According to r2SCAN, PdSiF6 in R-3, rhombohedral has a formation energy relative to the convex hull of 0.0 meV per atom, a cohesive energy of the solid of 4.41 eV atom⁻¹ and a mass per unit volume of 4.43 g/cm3.